Relaxed structures from a DFT study of interstitial F in GaAl3P4 (P-43m)

They can include metastable forms and reference structures, such as a clean host or a free molecule. Learned potentials proposed many of the starting structures, and made any amorphous part.

A periodic cell (Al18FGa6P24, charge -1), relaxed in r2SCAN with forces of up to 0.11 eV/Å left:
49
Lattice="-5.4726 -5.4726 5.4726 -5.4726 5.4726 5.4726 -5.4726 0 -10.9453" pbc="T T T"
P -9.524 -1.428 -6.765
P -6.875 1.391 -6.85
Ga -10.922 -0.021 -5.468
Ga -5.431 0.057 -5.526
Al -8.226 2.741 -5.46
Al -8.108 -2.831 -5.304
P -9.735 -4.111 -4.116
P -6.822 -1.206 -4.123
P -9.604 1.396 -4.091
Al -10.995 -2.712 -2.734
Al -13.687 0.022 -2.719
Al -2.796 -0.023 -2.719
Al -8.212 0.056 -2.73
Al -5.491 2.743 -2.719
Al -10.942 2.786 -2.723
P -9.544 -1.389 -1.396
P -4.184 -1.437 -1.423
P -12.292 1.376 -1.393
P -9.519 4.183 -1.434
P -6.849 1.393 -1.336
P -6.835 -4.111 -1.209
Ga -10.914 -0.018 -0.025
Ga -5.468 -0.024 -0.016
Ga -0.086 -0.015 -0.014
Al -8.234 2.781 -0.012
Al -8.205 -2.707 0.059
P -9.585 -4.076 1.389
P -12.303 -1.39 1.355
P -1.421 -1.38 1.373
P -6.831 -1.344 1.415
P -9.544 1.369 1.355
P -4.12 1.357 1.378
P -6.864 4.091 1.41
F -12.475 1.529 1.529
Al -13.581 0.171 2.633
Al -11.121 2.632 2.63
Al -5.468 -2.716 2.787
Al -8.208 0.025 2.759
Al -2.772 -0.019 2.767
Al -5.485 2.724 2.756
P -6.893 -4.102 4.087
P -9.591 -1.353 4.124
P -6.84 1.368 4.143
P -4.124 4.115 4.113
Al -8.229 -2.735 5.486
Al -8.259 2.744 5.461
Ga -10.941 -0.016 5.556
P -6.872 -1.345 6.841
P -9.585 1.385 6.881

A periodic cell (Al18FGa6P24, charge +1), relaxed in r2SCAN with forces of up to 0.40 eV/Å left:
49
Lattice="-5.4726 -5.4726 5.4726 -5.4726 5.4726 5.4726 -5.4726 0 -10.9453" pbc="T T T"
P -6.832 -1.348 -9.579
P -6.844 1.368 -6.875
Al -8.153 -2.613 -5.601
Ga -5.47 0.006 -5.487
Al -8.215 2.727 -5.484
P -9.936 -3.728 -4.48
P -6.84 -1.363 -4.107
P -9.575 1.368 -4.121
P -4.099 1.35 -4.133
F -9.091 -4.72 -3.289
Al -8.214 0.007 -2.751
Al -2.763 -0.024 -2.777
Al -10.924 2.735 -2.757
Al -11.114 -2.573 -2.747
Al -5.442 2.694 -2.744
P -15.041 -1.351 -1.374
P -9.585 -1.376 -1.406
P -4.111 -1.365 -1.378
P -12.298 1.373 -1.379
P -6.847 1.366 -1.382
P -9.579 4.006 -1.281
Ga -0.123 -0.015 -0.141
Al -8.228 -2.742 -0.014
Ga -10.918 0.01 -0.006
Ga -5.484 0.001 -0.022
Al -8.186 2.671 0.063
P -12.254 -1.425 1.332
P -6.877 -1.345 1.334
P -4.124 1.378 1.345
P -9.578 1.336 1.401
P -6.825 4.103 1.367
Al -5.519 -2.702 2.693
Al -2.752 0.031 2.692
Al -10.935 2.728 2.729
Al -5.465 2.745 2.731
Al -8.211 -0.013 2.755
Al -13.382 -0.312 3.04
P -6.919 -4.062 4.024
P -4.156 -1.316 4.049
P -9.6 -1.367 4.095
P -6.853 1.397 4.084
P -12.247 1.376 4.166
Al -8.254 -2.726 5.451
Ga -10.894 0.005 5.523
Ga -5.495 0.049 5.45
Al -8.207 2.757 5.462
P -6.945 -1.268 6.782
P -9.578 1.426 6.856
Al -8.25 0.063 8.213

A periodic cell (Al18FGa6P24, atomic moments summing to 0.5 μB), relaxed in r2SCAN with forces of up to 0.42 eV/Å left:
49
Lattice="-5.4726 -5.4726 5.4726 -5.4726 5.4726 5.4726 -5.4726 0 -10.9453" pbc="T T T"
P -6.811 -1.344 -9.581
P -6.822 1.383 -6.878
Al -8.188 -2.614 -5.595
Ga -5.471 -0.016 -5.498
Al -8.195 2.735 -5.479
P -10.1 -3.536 -4.698
P -6.848 -1.369 -4.108
P -4.111 1.35 -4.147
P -9.565 1.376 -4.117
F -9.199 -4.879 -3.223
Al -11.049 -2.618 -2.781
Al -2.777 -0.02 -2.799
Al -8.211 0.003 -2.748
Al -10.918 2.734 -2.739
Al -5.434 2.694 -2.738
P -9.584 -1.374 -1.4
P -4.103 -1.377 -1.385
P -15.037 -1.35 -1.366
P -12.305 1.383 -1.365
P -6.832 1.352 -1.375
P -9.566 3.95 -1.229
Ga -0.094 0.017 -0.121
Al -8.22 -2.743 -0.018
Ga -10.938 -0.009 0.003
Ga -5.465 -0.01 -0.014
Al -8.173 2.639 0.088
P -6.87 -1.35 1.344
P -4.107 1.403 1.322
P -12.262 -1.425 1.374
P -9.587 1.321 1.412
P -6.821 4.092 1.376
Al -5.503 -2.693 2.718
Al -2.724 0.07 2.663
Al -10.95 2.72 2.734
Al -5.449 2.745 2.738
Al -8.206 -0.008 2.758
Al -13.458 -0.292 3.041
P -6.936 -4.084 3.994
P -4.111 -1.259 4.004
P -9.584 -1.365 4.099
P -6.844 1.396 4.092
P -12.253 1.36 4.168
Al -8.214 -2.71 5.444
Ga -10.894 0.003 5.522
Ga -5.479 0.033 5.454
Al -8.195 2.76 5.475
P -6.937 -1.254 6.818
P -9.582 1.427 6.859
Al -8.251 0.073 8.224

A periodic cell (Al18FGa6P24, charge +1), relaxed in r2SCAN with forces of up to 0.26 eV/Å left:
49
Lattice="-5.4726 -5.4726 5.4726 -5.4726 5.4726 5.4726 -5.4726 0 -10.9453" pbc="T T T"
P -9.578 -1.378 -6.819
P -6.858 1.342 -6.817
Al -8.224 -2.781 -5.479
Ga -10.958 -0.027 -5.458
Ga -5.506 -0.036 -5.448
Al -8.191 2.694 -5.415
Ga -10.914 5.471 -5.416
P -9.559 -4.114 -4.057
P -12.31 -1.395 -4.076
P -6.855 -1.438 -4.123
P -9.6 1.337 -4.093
P -4.129 1.351 -4.088
Al -8.257 -0.112 -2.792
Al -10.993 2.712 -2.762
Al -10.955 -2.77 -2.704
Al -5.504 -2.758 -2.718
Al -13.646 -0.016 -2.71
Al -5.497 2.709 -2.699
Al -2.82 0.08 -2.62
P -6.873 1.224 -1.46
P -12.304 1.344 -1.35
P -9.643 4.083 -1.398
P -14.976 -1.353 -1.278
P -9.595 -1.411 -1.34
P -4.127 -1.395 -1.346
Al -8.504 2.401 -0.285
Al -8.22 -2.761 0.026
Ga -10.991 -0.068 0.022
Ga -5.519 -0.035 0.025
F -7.202 3.329 0.556
P -12.328 -1.411 1.42
P -6.861 -1.403 1.4
P -1.373 -1.348 1.373
P -9.64 1.294 1.408
P -4.134 1.358 1.376
P -6.51 4.434 1.742
Al -5.463 -2.729 2.763
Al -13.677 -0.033 2.769
Al -8.214 -0.03 2.758
Al -2.755 -0.01 2.752
Al -5.345 2.7 2.896
P -9.589 -1.39 4.148
P -6.849 1.359 4.116
P -6.81 -4.098 4.154
P -12.315 1.338 4.151
Al -8.21 -2.742 5.516
Ga -10.799 0.134 5.5
Al -8.168 2.769 5.475
P -9.481 1.44 6.898

A periodic cell (Al18FGa6P24, charge +1), relaxed in r2SCAN with forces of up to 0.35 eV/Å left:
49
Lattice="-5.4726 -5.4726 5.4726 -5.4726 5.4726 5.4726 -5.4726 0 -10.9453" pbc="T T T"
P -6.869 1.372 -6.883
P -9.568 -1.327 -6.835
Al -8.226 -2.727 -5.481
Ga -5.523 0.028 -5.501
Al -8.255 2.712 -5.542
P -9.699 -4.085 -4.216
P -6.856 -1.357 -4.095
P -9.597 1.386 -4.115
Al -10.978 -2.726 -2.753
Al -5.33 -2.558 -2.751
Al -2.726 0.086 -2.778
Al -10.999 2.72 -2.756
Al -8.224 0.028 -2.748
Al -5.511 2.752 -2.746
P -9.586 -1.352 -1.39
P -12.348 1.377 -1.371
P -6.861 1.389 -1.379
P -9.647 4.073 -1.367
P -4.027 -1.248 -1.348
P -6.51 -3.724 -1.024
Ga -0.097 0.02 -0.092
Ga -10.975 0.024 -0.021
Ga -5.471 0.066 -0.003
Al -8.224 2.746 -0.018
Al -8.26 -2.575 0.122
P -9.61 -4.073 1.338
P -12.339 -1.419 1.285
P -6.82 -1.267 1.421
P -1.381 -1.341 1.356
P -9.604 1.395 1.37
P -4.112 1.417 1.36
P -6.873 4.132 1.352
Al -14.017 -0.268 2.405
Al -2.759 0.019 2.705
Al -5.497 2.76 2.72
Al -5.46 -2.678 2.752
Al -8.222 0.072 2.764
F -12.996 0.995 3.215
P -6.875 -4.029 4.05
P -9.599 -1.338 4.074
P -6.849 1.411 4.112
Al -8.227 -2.697 5.459
Ga -5.49 0.02 5.468
Al -8.198 2.776 5.471
Ga -10.869 -0.029 5.556
P -6.862 -1.341 6.833
P -9.558 1.426 6.866
Al -8.222 0.01 8.212
P -9.617 -1.345 9.549

A periodic cell (Al18FGa6P24, charge +1), relaxed in r2SCAN with forces of up to 0.52 eV/Å left:
49
Lattice="-5.4726 -5.4726 5.4726 -5.4726 5.4726 5.4726 -5.4726 0 -10.9453" pbc="T T T"
P -9.514 -1.373 -6.755
P -6.859 1.345 -6.843
Ga -5.486 -0.009 -5.473
Al -8.228 2.709 -5.483
Al -8.169 -2.757 -5.408
Ga -10.93 5.383 -5.402
P -9.569 -4.134 -4.09
P -6.847 -1.345 -4.073
P -9.617 1.365 -4.124
P -4.11 1.358 -4.09
P -12.325 4.049 -4.065
Al -10.972 -2.785 -2.759
Al -8.253 0.013 -2.767
Al -5.515 -2.708 -2.715
Al -13.648 -0.078 -2.727
Al -2.731 -0.022 -2.732
Al -10.954 2.703 -2.71
P -4.111 -1.384 -1.354
P -9.656 -1.342 -1.432
P -12.345 1.354 -1.367
P -6.894 1.422 -1.432
P -9.599 4.104 -1.371
Al -8.357 -2.796 -0.138
Ga -5.457 0.108 -0.118
Ga -11.001 -0.007 -0.009
Al -8.238 2.753 -0.009
P -7.234 -1.026 0.998
P -12.345 -1.377 1.349
P -9.671 1.428 1.33
P -4.129 1.343 1.373
P -6.859 4.075 1.375
F -6.249 -2.036 2.07
Al -10.966 -2.714 2.692
Al -13.683 -0.021 2.747
Al -2.741 -0.03 2.733
Al -5.489 2.717 2.737
Al -8.371 0.12 2.763
Al -5.166 -3.064 3.06
P -9.595 -1.396 4.097
P -6.858 1.342 4.093
P -12.311 1.353 4.117
P -4.116 4.07 4.103
P -6.85 -4.215 4.192
Al -8.222 -2.766 5.473
Ga -10.965 -0.038 5.495
Ga -5.503 -0.031 5.484
Al -8.204 2.719 5.486
P -6.843 -1.425 6.827
P -9.514 1.273 6.833

A periodic cell (Al18FGa6P24, charge +1), relaxed in r2SCAN with forces of up to 0.36 eV/Å left:
49
Lattice="-5.4726 -5.4726 5.4726 -5.4726 5.4726 5.4726 -5.4726 0 -10.9453" pbc="T T T"
F -7.82 0.846 -7.345
P -6.522 1.702 -6.508
Al -8.225 -2.775 -5.507
Ga -5.39 -0.061 -5.386
Al -8.228 2.883 -5.322
P -9.592 -4.133 -4.119
P -6.879 -1.385 -4.13
P -9.593 1.351 -4.147
Al -10.855 -2.646 -2.807
Al -8.224 0.009 -2.773
Al -2.748 -0.06 -2.736
Al -10.968 2.697 -2.747
Al -5.472 2.732 -2.718
P -6.851 -4.099 -1.352
P -4.143 -1.409 -1.4
P -9.554 -1.345 -1.354
P -12.331 1.338 -1.389
P -6.888 1.37 -1.418
P -9.597 4.087 -1.39
Ga -5.557 -0.037 -0.092
Al -8.21 -2.747 0.004
Ga -10.951 0.017 -0.002
Al -8.222 2.727 -0.012
P -4.204 1.335 1.254
P -9.551 -4.103 1.408
P -6.864 -1.385 1.352
P -9.582 1.364 1.354
P -6.845 4.078 1.355
P -12.288 -1.289 1.454
Al -3.075 -0.329 2.418
Al -5.557 -2.827 2.699
Al -8.232 -0.026 2.71
Al -10.976 2.707 2.708
Al -5.488 2.693 2.717
Al -13.7 0.035 2.782
P -6.884 -4.167 4.096
P -4.21 -1.499 4.081
P -9.576 -1.383 4.101
P -6.864 1.335 4.064
P -4.101 4.068 4.088
Al -8.224 -2.776 5.445
Ga -5.502 -0.023 5.42
Al -8.244 2.677 5.419
Ga -5.489 5.449 5.44
Ga -10.955 -0.026 5.46
P -6.864 -1.394 6.819
P -9.593 1.337 6.827
P -6.848 4.032 6.782
Al -8.224 -0.024 8.192

A periodic cell (Al18FGa6P24, charge -1), relaxed in r2SCAN with forces of up to 0.20 eV/Å left:
49
Lattice="-5.4726 -5.4726 5.4726 -5.4726 5.4726 5.4726 -5.4726 0 -10.9453" pbc="T T T"
Al -8.147 0.011 -8.21
P -9.508 -1.359 -6.834
P -6.771 1.372 -6.842
Al -8.167 -2.743 -5.473
Ga -5.432 -0.087 -5.504
Ga -10.905 0.01 -5.497
Al -8.162 2.75 -5.487
P -9.54 -4.108 -4.118
P -12.257 -1.359 -4.106
P -6.806 -1.396 -4.106
P -4.067 1.174 -4.114
P -9.525 1.372 -4.138
P -12.27 4.111 -4.12
Al -10.882 -2.721 -2.753
Al -8.127 0.037 -2.759
Al -10.89 2.736 -2.777
Al -2.677 -0.067 -2.73
Al -13.64 0.003 -2.747
P -6.723 1.433 -1.453
P -15.007 -1.373 -1.392
P -4.049 -1.398 -1.365
P -9.534 -1.318 -1.439
P -12.284 1.4 -1.409
P -9.514 4.072 -1.409
P -6.871 -4.023 -1.302
Ga -5.389 0.049 -0.055
Ga -16.377 0.007 -0.025
Ga -10.913 0.029 -0.032
Al -8.128 2.716 -0.036
Al -8.318 -2.612 0.174
P -12.317 -1.324 1.344
P -6.668 -1.334 1.344
F -9.434 -1.623 1.41
P -9.523 1.397 1.358
P -4.026 1.38 1.367
P -6.78 4.083 1.362
Al -10.721 -2.618 2.572
Al -5.393 -2.715 2.733
Al -8.175 -0.059 2.686
Al -5.426 2.718 2.725
Al -13.63 0.038 2.758
Al -10.917 2.714 2.752
P -6.803 -4.09 4.079
P -6.814 1.363 4.083
P -9.521 -1.321 4.19
Al -8.152 -2.715 5.482
Ga -10.944 0.043 5.475
Al -8.161 2.722 5.473
P -9.531 1.369 6.847

A periodic cell (Al18FGa6P24, charge -1), relaxed in r2SCAN with forces of up to 0.10 eV/Å left:
49
Lattice="-5.4726 -5.4726 5.4726 -5.4726 5.4726 5.4726 -5.4726 0 -10.9453" pbc="T T T"
P -6.902 1.342 -6.872
Al -8.234 -2.723 -5.565
Ga -5.512 -0.026 -5.496
Al -8.213 2.755 -5.525
P -9.585 -4.123 -4.275
P -9.586 1.389 -4.179
P -12.244 -1.451 -4.089
P -6.885 -1.396 -4.124
P -4.135 1.349 -4.107
Al -2.741 0 -2.783
Al -8.211 0.06 -2.796
Al -10.942 2.742 -2.797
Al -10.766 -2.852 -2.632
F -9.498 -3.863 -1.517
P -4.095 -1.366 -1.41
P -9.598 -1.174 -1.397
P -12.325 1.397 -1.434
P -6.833 1.393 -1.42
P -9.586 4.088 -1.415
Al -8.368 -2.852 -0.234
Al -8.213 2.739 -0.054
Ga -5.514 -0.033 -0.049
Ga -10.985 0.073 -0.007
P -6.912 -1.443 1.246
P -12.335 -1.346 1.344
P -9.558 1.389 1.341
P -4.12 1.351 1.293
P -6.836 4.101 1.321
Al -5.502 -2.737 2.643
Al -10.94 -2.714 2.696
Al -8.19 -0.034 2.66
Al -2.76 -0.001 2.674
Al -13.723 0.072 2.713
Al -10.925 2.744 2.697
Al -5.473 2.711 2.676
P -6.846 -4.107 4.035
P -4.137 -1.37 4.02
P -9.537 -1.385 4.066
P -12.207 1.334 4.053
P -6.842 1.344 4.051
Al -8.174 -2.743 5.446
Ga -10.893 -0.018 5.436
Ga -5.49 -0.035 5.445
Al -8.207 2.722 5.417
P -9.545 1.352 6.809
P -6.846 4.107 6.777
Al -8.162 -0.033 8.148
P -9.572 -1.387 9.489
Ga -10.95 -0.019 10.837

A periodic cell (Al36FGa12P48, charge -1), relaxed in r2SCAN:
97
Lattice="5.4726 10.9453 5.4726 5.4726 5.4726 -10.9453 -5.4726 10.9453 -5.4726" pbc="T T T"
P 1.233 17.781 -15.064
Al 0.047 13.7 -13.686
P 1.452 15.1 -12.397
P 4.114 17.786 -12.173
Al 2.747 8.21 -10.958
Ga 0.015 10.956 -10.953
Al 2.745 13.699 -10.994
Ga 0.051 16.394 -10.989
Al -2.721 13.686 -10.948
Ga 5.493 16.403 -10.898
Al 2.731 19.17 -10.903
P 4.107 9.591 -9.599
P 1.391 12.336 -9.603
P 4.1 15.031 -9.57
P -1.343 15.057 -9.599
P 1.361 17.785 -9.568
P 4.115 20.544 -9.568
Al 2.744 5.466 -8.212
Al 5.437 8.219 -8.205
Al 2.743 10.949 -8.238
Al 8.207 10.991 -8.203
Al 0.012 13.684 -8.229
Al 5.473 13.676 -8.215
Al 2.739 16.414 -8.216
Al 5.481 19.159 -8.216
Al 2.755 21.908 -8.203
P 1.406 9.543 -6.883
P 6.852 9.574 -6.853
P -1.338 12.298 -6.891
P 4.107 12.311 -6.857
P 6.85 15.046 -6.852
P 4.111 17.788 -6.856
P 1.38 20.529 -6.85
P 6.852 20.526 -6.851
P 4.127 23.284 -6.851
P 4.104 6.83 -6.835
P 1.371 15.057 -6.846
Ga 0.003 5.474 -5.476
Al 2.74 8.187 -5.473
Ga 0.043 10.913 -5.514
Ga 5.477 10.94 -5.486
Al 2.747 13.681 -5.485
Al 8.208 13.675 -5.471
Ga 5.48 16.414 -5.483
Ga 10.9 16.401 -5.496
Ga 0.026 16.482 -5.497
Al 2.759 19.166 -5.483
Al -2.613 13.571 -5.32
P 1.386 6.822 -4.094
P -1.338 9.538 -4.137
P 4.108 9.572 -4.12
P 1.416 12.295 -4.131
P 6.842 12.309 -4.106
P 4.111 15.048 -4.115
P 9.569 15.03 -4.104
P -1.352 15.201 -4.119
P 1.402 17.811 -4.107
P 6.857 17.779 -4.119
P 4.125 20.522 -4.115
F -1.504 12.463 -3.963
Al -2.612 11.107 -2.858
Al -0.157 13.568 -2.858
Al -2.721 5.471 -2.751
Al 5.482 19.134 -2.751
Al 2.749 21.887 -2.75
Al 0.036 2.752 -2.728
Al 2.744 5.433 -2.726
Al 0.008 8.196 -2.746
Al 5.474 8.218 -2.747
Al 2.748 10.94 -2.745
Al 5.476 13.68 -2.743
Al 2.715 16.382 -2.736
Al 0.013 19.159 -2.741
P -1.347 6.825 -1.377
P 4.1 6.862 -1.398
P 1.369 9.58 -1.374
P 4.105 12.318 -1.378
P 1.319 14.98 -1.444
P 6.846 15.046 -1.374
P -1.355 17.803 -1.361
P 4.098 17.768 -1.393
P 1.376 20.526 -1.374
P 1.449 4.032 -1.327
Ga 0.049 5.438 -0.033
Al 2.739 8.213 -0.011
Ga 5.479 10.953 -0.007
Al 2.722 13.698 -0.031
Ga 0.03 16.386 -0.039
Al 2.748 19.141 -0.012
P 1.378 17.773 1.348
P 1.364 6.855 1.355
P 4.113 9.576 1.358
P 1.391 12.324 1.375
P 6.853 12.316 1.361
P 4.112 15.04 1.358
Al 2.746 10.945 2.725
P 4.1 12.323 4.074

A periodic cell (Al36FGa12P48, charge +1), relaxed in r2SCAN with forces of up to 0.20 eV/Å left:
97
Lattice="5.4726 10.9453 5.4726 5.4726 5.4726 -10.9453 -5.4726 10.9453 -5.4726" pbc="T T T"
F 1.849 17.155 -14.219
Al 0.015 13.669 -13.682
Al 3.026 16.106 -13.361
P 1.374 14.948 -12.211
Ga 5.462 21.885 -10.953
Ga 5.467 10.987 -10.946
Al 2.754 13.615 -10.861
Ga 0.02 16.422 -10.927
Al 2.73 19.132 -10.939
P 4.008 9.669 -9.62
P 4.119 15.037 -9.553
P -1.373 15.052 -9.582
P 1.377 17.781 -9.56
P 6.852 17.8 -9.563
P 4.088 20.521 -9.589
P 6.835 23.252 -9.579
P 1.33 12.301 -9.541
Al 5.317 8.367 -8.204
Al 8.209 10.946 -8.207
Al 2.688 10.977 -8.173
Al -0.01 13.693 -8.203
Al 5.484 13.674 -8.186
Al 2.743 16.407 -8.196
Al 8.184 16.406 -8.23
Al 0.003 19.15 -8.201
Al 5.454 19.155 -8.217
Al 2.728 21.883 -8.21
P 4.123 6.837 -6.863
P 6.844 9.56 -6.857
P 9.506 17.836 -6.908
P 6.813 20.541 -6.86
P 4.088 23.272 -6.856
P 1.363 9.567 -6.83
P -1.374 12.303 -6.839
P 4.106 12.311 -6.832
P 1.367 15.043 -6.836
P 6.848 15.05 -6.829
P 4.099 17.79 -6.841
P 1.365 20.52 -6.839
Al -2.683 13.791 -5.582
Al 2.752 8.206 -5.477
Ga 5.479 10.94 -5.464
Ga 0.023 10.955 -5.457
Al 2.744 13.685 -5.468
Al 8.216 13.681 -5.464
Ga 0.012 16.416 -5.465
Ga 5.469 16.421 -5.472
Al 2.733 19.155 -5.473
Al 8.157 19.174 -5.489
Ga 5.452 21.9 -5.478
P -4.458 12.672 -4.457
P 1.394 6.829 -4.125
P -1.315 9.529 -4.107
P 4.111 9.568 -4.102
P 1.388 12.311 -4.095
P 6.845 12.317 -4.101
P -1.365 15.037 -4.088
P 4.104 15.053 -4.104
P 9.594 15.067 -4.098
P 1.372 17.791 -4.099
P 6.835 17.797 -4.104
P 4.097 20.526 -4.105
Al 2.752 5.488 -2.757
Al 2.728 21.896 -2.751
Al 0.056 8.172 -2.734
Al 2.75 10.934 -2.73
Al 0.021 13.661 -2.733
Al 5.473 13.684 -2.74
Al 2.735 16.415 -2.738
Al 8.2 16.425 -2.745
Al 0 19.151 -2.737
Al 5.463 19.16 -2.737
P 1.333 4.146 -1.41
P 4.108 6.834 -1.364
P -1.372 6.855 -1.379
P 1.387 9.565 -1.361
P 4.105 12.319 -1.375
P 1.364 15.05 -1.374
P 6.84 15.058 -1.377
P -1.374 17.793 -1.373
P 4.087 17.803 -1.375
P 1.369 20.535 -1.366
P -1.293 12.301 -1.298
Al 2.752 8.202 0.008
Ga 5.47 10.947 -0.005
Al 2.732 13.68 -0.011
Al 8.203 13.689 -0.008
Ga 5.467 16.428 -0.015
Al 2.721 19.146 0.012
Ga 0.06 10.921 0.057
P 4.093 15.063 1.347
P 1.377 6.846 1.378
P 4.109 9.579 1.372
P 6.839 12.322 1.362
Al 5.459 13.693 2.694
Al 2.734 16.417 2.732
Ga 5.347 10.929 5.34

A periodic cell (Al36FGa12P48, atomic moments summing to 0.5 μB), relaxed in r2SCAN with forces of up to 0.15 eV/Å left:
97
Lattice="5.4726 10.9453 5.4726 5.4726 5.4726 -10.9453 -5.4726 10.9453 -5.4726" pbc="T T T"
F 1.614 16.975 -14.045
Al 0.021 13.678 -13.668
Al 2.907 16.136 -13.362
P 1.381 14.868 -12.139
Al 2.73 19.138 -10.953
Ga 0.026 16.4 -10.948
Al 2.781 13.571 -10.829
P 4.009 9.678 -9.593
P 4.14 15.031 -9.55
P -1.375 15.056 -9.589
P 1.382 17.772 -9.573
P 4.09 20.526 -9.592
P 1.321 12.286 -9.524
Al 2.749 5.484 -8.214
Al 5.372 8.313 -8.25
Al -2.743 10.959 -8.212
Al 2.683 10.967 -8.157
Al -0.012 13.704 -8.204
Al 5.498 13.665 -8.181
Al 2.757 16.406 -8.204
Al 0.021 19.156 -8.21
Al 5.457 19.167 -8.217
Al 2.733 21.896 -8.216
P 4.137 6.842 -6.863
P 6.841 9.561 -6.868
P 9.476 17.815 -6.939
P 6.82 20.542 -6.857
P 4.09 23.27 -6.85
P 1.351 9.561 -6.818
P -1.358 12.313 -6.844
P 4.106 12.319 -6.825
P 6.854 15.047 -6.825
P 1.378 15.051 -6.838
P 4.106 17.793 -6.842
P 1.378 20.53 -6.843
Al -2.696 13.787 -5.591
Al -2.745 8.217 -5.466
Al 2.764 8.209 -5.493
Ga 5.49 10.939 -5.478
Al 2.749 13.692 -5.463
Al 8.237 13.693 -5.458
Ga 0.008 16.418 -5.472
Ga 5.477 16.422 -5.472
Al 2.734 19.154 -5.473
Al 8.186 19.18 -5.489
Ga 5.45 21.891 -5.476
Ga 0 10.95 -5.448
P 1.376 6.861 -4.147
P -1.35 9.549 -4.086
P 4.125 9.571 -4.109
P 1.391 12.308 -4.099
P 6.85 12.325 -4.113
P -1.359 15.043 -4.104
P 4.106 15.065 -4.096
P 9.61 15.073 -4.098
P 1.365 17.795 -4.103
P 6.849 17.796 -4.109
P 4.088 20.525 -4.103
Al 2.752 5.524 -2.79
Al 0.03 8.188 -2.738
Al 2.757 10.932 -2.734
Al 0.007 13.659 -2.743
Al 5.478 13.687 -2.744
Al -2.729 16.411 -2.738
Al 2.73 16.427 -2.736
Al 0.002 19.163 -2.733
Al 5.471 19.16 -2.746
P 1.365 4.189 -1.453
P -1.364 6.835 -1.379
P 4.122 6.847 -1.381
P 1.382 9.569 -1.366
P 4.111 12.321 -1.377
P 1.359 15.051 -1.381
P 6.843 15.06 -1.385
P -1.367 17.793 -1.373
P 4.094 17.806 -1.381
P 1.367 20.539 -1.367
P -1.317 12.304 -1.317
Ga 0.002 5.487 -0.007
Al 2.753 8.197 -0.005
Ga 0.041 10.937 0.032
Ga 5.473 10.947 -0.002
Al 2.741 13.693 -0.02
Al 8.2 13.69 -0.006
Ga -0.004 16.419 -0.007
Ga 5.467 16.428 -0.023
P 0.882 1.913 0.798
P 4.094 15.072 1.345
P 1.386 6.84 1.372
P 4.105 9.574 1.362
P 1.368 12.344 1.36
P 6.83 12.33 1.371
P 1.366 17.79 1.363
Al 2.69 10.934 2.689
Al 5.453 13.707 2.719
Al 2.732 16.423 2.73
Ga 5.37 10.967 5.354

A periodic cell (Al36FGa12P48, charge +1), relaxed in r2SCAN with forces of up to 0.14 eV/Å left:
97
Lattice="5.4726 10.9453 5.4726 5.4726 5.4726 -10.9453 -5.4726 10.9453 -5.4726" pbc="T T T"
P 1.373 15.048 -12.327
Al 2.799 13.713 -10.991
Ga -0.001 16.414 -10.964
Al 2.735 19.149 -10.955
Al 2.742 8.219 -10.94
Ga 0.153 11.111 -10.942
P 4.114 9.58 -9.58
P -1.368 15.05 -9.586
P 4.156 15.032 -9.622
P 1.366 17.778 -9.593
P 4.104 20.52 -9.592
P 6.839 23.262 -9.575
P 1.482 12.41 -9.54
Al 2.722 16.332 -8.303
Al 5.48 8.206 -8.216
Al 2.796 10.962 -8.195
Al 0.012 13.709 -8.215
Al 5.496 13.684 -8.211
Al 8.205 16.425 -8.207
Al 5.454 19.158 -8.222
Al 2.754 21.871 -8.214
Al 8.199 21.879 -8.215
Al 5.471 24.63 -8.214
Al 0.142 8.202 -8.06
Al -2.815 11.036 -8.116
P 4.09 17.676 -6.963
P 4.102 6.84 -6.858
P 1.314 20.521 -6.889
P 1.453 9.628 -6.767
P 6.842 9.573 -6.847
P -1.331 12.332 -6.825
P 4.136 12.332 -6.828
P 1.37 15.048 -6.841
P 6.851 15.057 -6.837
P 9.569 17.794 -6.844
P 6.818 20.522 -6.821
P 4.105 23.256 -6.831
Al 2.462 18.842 -5.779
Al 2.737 2.745 -5.475
Ga 0 5.476 -5.472
Al -2.734 8.214 -5.46
Ga 5.495 10.945 -5.465
Al -2.748 13.682 -5.466
Al 2.744 13.682 -5.474
Al 8.211 13.68 -5.472
Ga -0.049 16.379 -5.488
Ga 5.457 16.407 -5.479
Ga 10.93 16.421 -5.466
Al 2.779 8.198 -5.448
Ga 0.022 10.956 -5.426
F 3.746 19.769 -4.926
P 1.378 6.843 -4.11
P -1.362 9.576 -4.102
P 4.112 9.586 -4.11
P -4.1 12.305 -4.107
P 1.389 12.332 -4.085
P 6.862 12.313 -4.089
P -1.382 15.03 -4.098
P 4.112 15.042 -4.102
P 9.567 15.051 -4.102
P 1.316 17.74 -4.096
P 6.822 17.808 -4.111
P 4.449 20.876 -3.758
Al 5.44 8.192 -2.777
Al 2.732 5.464 -2.745
Al 0.01 8.204 -2.742
Al -2.728 10.945 -2.739
Al 2.745 10.937 -2.735
Al 0.009 13.689 -2.727
Al 5.484 13.675 -2.732
Al 2.752 16.408 -2.745
Al 8.197 16.42 -2.743
Al -0.027 19.159 -2.745
P 1.371 4.096 -1.378
P -1.363 6.825 -1.395
P 4.091 6.839 -1.383
P 1.373 9.577 -1.376
P -1.365 12.321 -1.375
P 4.103 12.317 -1.374
P 1.379 15.062 -1.368
P 6.839 15.054 -1.369
P -1.375 17.787 -1.375
P 4.099 17.807 -1.377
P 1.352 20.507 -1.366
Ga 0.007 5.472 -0.007
Al 2.73 8.204 -0.008
Ga 5.445 10.935 0.002
Ga 0.024 10.968 -0.011
Al 2.743 13.687 -0.004
Ga 0.003 16.426 -0.006
P 1.377 6.837 1.364
P 4.088 9.577 1.366
P 1.38 12.335 1.374
P 6.828 12.317 1.353
P 4.101 15.054 1.363
Al 2.733 5.468 2.735
Al 5.46 13.687 2.734
